| Crystal | System | Method | Remark | Result |
|---|---|---|---|---|
| gas-phase reaction Ni(OAc)2 → Ni(OAc) + OAc | - | ωB97M-V//PBE0-D3(BJ) | not checked against measurements; a ground state's spin is unsure | bond dissociation enthalpy, ΔH_298 412.4 kJ/mol; G(products) − G(reactants) at 298 K and 1 bar 358 kJ/mol; G(products) − G(reactants) at 500 K and 1 bar 319 kJ/mol; G(products) − G(reactants) at 700 K and 1 bar 281 kJ/mol |
| the gas-phase reaction SiH2(NHtBu)2 → SiH2(NHtBu) + NHtBu | - | r2SCAN-D4//PBE0-D3(BJ) | not checked against measurements | bond dissociation enthalpy, ΔH_298 384.5 kJ/mol |
| gas-phase reaction Y(OiPr)3 → Y(OiPr)2 + OiPr | - | CCSD(T)//PBE0-D3(BJ) | not checked against measurements | bond dissociation enthalpy, ΔH_298 471.4 kJ/mol |
| gas-phase reaction SnH3(tBu) → SnH3 + tBu | - | PBE0-D3(BJ) | - | bond dissociation enthalpy, ΔH_298 230.0 kJ/mol; ΔS of reaction at T = 298 K and p = 1 bar 185 J/(mol K) |
| gas-phase reaction Sn(MeCp)2 → Sn(MeCp) + MeCp | - | ωB97M-V//PBE0-D3(BJ) | not checked against measurements | bond dissociation enthalpy, ΔH_298 257.2 kJ/mol; G(products) − G(reactants) at 298 K and 1 bar 195 kJ/mol; G(products) − G(reactants) at 500 K and 1 bar 152 kJ/mol; G(products) − G(reactants) at 700 K and 1 bar 109 kJ/mol |
| gas-phase reaction Zn(NHtBu)2 → Zn(NHtBu) + NHtBu | - | ωB97M-V//PBE0-D3(BJ) | not checked against measurements | bond dissociation enthalpy, ΔH_298 332.6 kJ/mol; G(products) − G(reactants) at 298 K and 1 bar 274 kJ/mol; G(products) − G(reactants) at 500 K and 1 bar 231 kJ/mol; G(products) − G(reactants) at 700 K and 1 bar 189 kJ/mol |
| the gas-phase reaction ZnHMe → ZnMe + H | - | r2SCAN-D4//PBE0-D3(BJ) | - | bond dissociation enthalpy, ΔH_298 325.2 kJ/mol |
| gas-phase reaction Ag(NEtMe) → Ag + NEtMe | - | PBE0-D3(BJ) | not checked against measurements | bond dissociation enthalpy, ΔH_298 107.4 kJ/mol; ΔS of reaction at T = 298 K and p = 1 bar 130 J/(mol K) |
| the gas-phase reaction OsO2 → OsO + O | - | ωB97M(2)//PBE0-D3(BJ) | not checked against measurements; spin-orbit coupling is treated only roughly; a ground state's spin is unsure | bond dissociation enthalpy, ΔH_298 649.6 kJ/mol |
| gas-phase reaction WF6(OH2) → WF6 + H2O | - | ωB97M(2)//PBE0-D3(BJ) | this method missed its lab check; a ligand is only loosely held | bond dissociation enthalpy, ΔH_298 3.3 kJ/mol |
| gas-phase reaction Si(NC4H8)(OMe)3 → Si(OMe)3 + NC4H8 | NC4H8: pyrrolidino | ωB97M(2)//PBE0-D3(BJ) | not checked against measurements | bond dissociation enthalpy, ΔH_298 429.0 kJ/mol |
| gas-phase reaction YI → Y + I | - | CCSD(T)//PBE0-D3(BJ) | not checked against measurements; the program warned about an electronic state | bond dissociation enthalpy, ΔH_298 361.9 kJ/mol |
| gas-phase reaction YCl3(OH2) → YCl3 + H2O | - | ωB97M-V//PBE0-D3(BJ) | not checked against measurements | bond dissociation enthalpy, ΔH_298 115.6 kJ/mol; G(products) − G(reactants) at 298 K and 1 bar 80 kJ/mol; G(products) − G(reactants) at 500 K and 1 bar 55 kJ/mol; G(products) − G(reactants) at 700 K and 1 bar 30 kJ/mol |
| the gas-phase reaction YCp2(vinyl) → YCp2 + vinyl | - | r2SCAN-D4//PBE0-D3(BJ) | not checked against measurements | bond dissociation enthalpy, ΔH_298 323.7 kJ/mol |
| the gas-phase reaction HfF3 → HfF2 + F | - | ωB97M-V//PBE0-D3(BJ) | not checked against measurements | bond dissociation enthalpy, ΔH_298 638.0 kJ/mol; G(products) − G(reactants) at 298 K and 1 bar 600 kJ/mol; G(products) − G(reactants) at 500 K and 1 bar 573 kJ/mol; G(products) − G(reactants) at 700 K and 1 bar 546 kJ/mol |
| gas-phase reaction SnCl4(NH2Me) → SnCl4 + MeNH2 | - | r2SCAN-D4//PBE0-D3(BJ) | not checked against measurements | bond dissociation enthalpy, ΔH_298 81.8 kJ/mol |
| gas-phase reaction BMe2(NCO) → BMe2 + NCO | - | PBE0-D3(BJ) | not checked against measurements | bond dissociation enthalpy, ΔH_298 562.1 kJ/mol; ΔS of reaction at T = 298 K and p = 1 bar 165 J/(mol K) |
| the gas-phase reaction Ti(OH)4 → Ti(OH)3 + OH | - | ωB97M(2)//PBE0-D3(BJ) | not checked against measurements | bond dissociation enthalpy, ΔH_298 438.3 kJ/mol |
| gas-phase reaction MoF5(NEtMe) → MoF5 + NEtMe | - | ωB97M-V//PBE0-D3(BJ) | not checked against measurements; unsure, as CCSD(T) disagrees | bond dissociation enthalpy, ΔH_298 180.4 kJ/mol; G(products) − G(reactants) at 298 K and 1 bar 122 kJ/mol; G(products) − G(reactants) at 500 K and 1 bar 81 kJ/mol; G(products) − G(reactants) at 700 K and 1 bar 41 kJ/mol |
| gas-phase reaction TiMe2 → TiMe + Me | - | CCSD(T)//PBE0-D3(BJ) | a large T1 diagnostic | bond dissociation enthalpy, ΔH_298 272.6 kJ/mol |
| gas-phase reaction Ti(OMe)4(NH2Me) → Ti(OMe)4 + MeNH2 | - | ωB97M(2)//PBE0-D3(BJ) | not checked against measurements | bond dissociation enthalpy, ΔH_298 59.2 kJ/mol |
| the gas-phase reaction Y(acnac)3 → Y(acnac)2 + acnac | acnac: 4-methylamino-3-penten-2-onato | ωB97M-V//PBE0-D3(BJ) | not checked against measurements; the functionals disagree widely | bond dissociation enthalpy, ΔH_298 519.2 kJ/mol; G(products) − G(reactants) at 298 K and 1 bar 454 kJ/mol; G(products) − G(reactants) at 500 K and 1 bar 408 kJ/mol; G(products) − G(reactants) at 700 K and 1 bar 363 kJ/mol |
| gas-phase reaction Zn(EtCp)2 → Zn(EtCp) + EtCp | - | r2SCAN-D4//PBE0-D3(BJ) | not checked against measurements | bond dissociation enthalpy, ΔH_298 229.4 kJ/mol |
| gas-phase reaction TeCl(hmds) → TeCl + hmds | hmds: bis(trimethylsilyl)amido | ωB97M-V//PBE0-D3(BJ) | not checked against measurements; spin-orbit coupling is treated only roughly | bond dissociation enthalpy, ΔH_298 253.2 kJ/mol; G(products) − G(reactants) at 298 K and 1 bar 196 kJ/mol; G(products) − G(reactants) at 500 K and 1 bar 157 kJ/mol; G(products) − G(reactants) at 700 K and 1 bar 118 kJ/mol |